First-principles data

Zn5OSe4 (I-4m2) / r2SCAN meta-GGA / formation energy: -0.9 eV atom⁻¹
PNF2 (#36) / BSE on r2SCAN / X-ray linear dichroism (XLD) at the phosphorus K edge: 1.43 Mb / energy of the first P K-edge peak below the conduction band minimum (BSE): 3.9 eV
ordered W0.75Mo0.25 (#225) / r2SCAN, from the Fermi surface / directionally averaged Drude plasma energy: 7.19 eV
ordered CdTe0.125Se0.875 (#216) / HSE06 hybrid DFT / magnetic moment: 0.0 μB/atom
Hf3InO (#63), (131) slab / r2SCAN meta-GGA / surface energy per unit area: 1.7 J/m^2
MnSiO3 (C2/c) / Boltzmann equation in the hybrid HSE06 (remark: without scattering by spins) / ratio of maximum to minimum directional lattice thermal conductivity at 300 K from the Boltzmann transport equation with HSE06: 2.90 / lowest principal lattice thermal conductivity κ_lat at T = 300 K with the HSE06 hybrid functional: 1.69 W/m-K / average κ_L at 300 K (HSE06, BTE): 2.79 W/m-K
Ba5CrN5 (#12) / Boltzmann equation in r2SCAN+rVV10 / relative coherence contribution to the lattice thermal conductivity at 300 K (BTE, r2SCAN): 6.69 % / max-to-min anisotropy ratio of the phonon thermal conductivity at 300 K from r²SCAN BTE calculations: 2.87 / r2SCAN BTE phonon thermal conductivity κ_ph in the direction of poorest heat conduction at 300 K: 1.26 W/m-K / mean fractional phonon linewidth at T = 300 K from r²SCAN Boltzmann transport calculations: 2.69 % / direction-averaged lattice thermal conductivity κ_L at 300 K from dispersion-corrected r2SCAN: 2.74 W/m-K
Pd3Au2H (#44), (010) slab / r2SCAN meta-GGA / electron work function: 5.3 eV